Calculations on monoclinic RuMnCa2O6 (C2/m, no. 12) with r2SCAN+U yield a nearest neighbours (Mn–O) of 1.92 Å, a nearest neighbours (Ru–O) of 1.93 Å and a nearest neighbours (Ca–O) of 2.27 Å.

With r2SCAN+rVV10, we obtain for tetragonal ScLa2Sb2 (P4/mbm, no. 127) a nearest neighbours (Sc–Sb) of 3.09 Å and a nearest neighbours (La–Sb) of 3.15 Å.

Calculations on hexagonal TaTiCAs (P-6m2, no. 187) with r²SCAN yield a nearest neighbours (Ti–C) of 2.19 Å, a nearest neighbours (Ta–C) of 2.22 Å, a nearest neighbours (Ti–As) of 2.60 Å and a nearest neighbours (Ta–As) of 2.64 Å.

With r²SCAN, we obtain for monoclinic CaAgSe2O6 (C2/c, no. 15) a nearest neighbours (Se–O) of 1.68 Å, a nearest neighbours (Ag–O) of 2.14 Å and a nearest neighbours (Ca–O) of 2.32 Å.

Calculations on trigonal LiAgB2F8 (P-3m1, no. 164) with r²SCAN yield a nearest neighbours (B–F) of 1.39 Å, a nearest neighbours (Li–F) of 2.00 Å and a nearest neighbours (Ag–F) of 2.57 Å.

Calculations on tetragonal Ni2Mg4Y (P42/mnm, no. 136) with r²SCAN yield a nearest neighbours (Mg–Ni) of 2.63 Å and a nearest neighbours (Y–Ni) of 2.82 Å.

Calculations on C28H18Cl6Cu2N2O16 (P-1) with r2SCAN+rVV10 yield a nearest neighbours (Cu–O) of 1.93 Å.

Calculations on monoclinic ZnBaCsBr5 (C2/c, no. 15) with r2SCAN+rVV10 yield a nearest neighbours (Zn–Br) of 2.41 Å, a nearest neighbours (Ba–Br) of 3.05 Å and a nearest neighbours (Cs–Br) of 3.41 Å.